HSE predicts that a neutral Rh vacancy (site 3 of 3) in Sr2Rh4CuSb3 (P-4m2) (30-atom cell, from the pure elements) (remark: doubtful: it includes the strain energy of another functional's geometry) has an E_f of 0.83 eV. PET-OMat-S (machine-learned potential) gives neutral B at an interstitial site in TiAg2Cu3Al4 (No. 8) (vs. pure elements, 30 atoms/cell) an E_f of 1.03 eV. GGA-PBEsol gives a neutral Zr vacancy in Hf3Zr3GaBi2 (P-62m) (27-atom cell, from the pure elements) an E_f of 2.65 eV. r2SCAN+rVV10 predicts that a neutral Fe-on-Co antisite (14-fold site) in FeCoAl (No. 156) (vs. pure elements, 36 atoms/cell) has an E_f of 0.46 eV.